Simulation summary

SiO2 (P1), +2% uniaxial strain along [100], other dimensions held | GLLB-SC (remark: doubtful) | harmonic mean of the directional hole effective masses: 5.507 m_e
hexagonal tantalum diboride | PET-MAD-S 1.6 (machine-learned potential) | lowest zone-center optical phonon frequency (negative if imaginary): 418.9 cm-1